Computed values

formula  space group  method  volume [Å³/atom]
orthorhombic Bi₂SnS₄  Pnma  r2SCAN meta-GGA  26.6
PtIn2Se4  I4/m  r2SCAN+rVV10  26.0
cubic Hf₄Ru₇As₆  Im3̄m  r2SCAN meta-GGA  15.7
monoclinic YMn₂H  C2  r2SCAN meta-GGA  15.4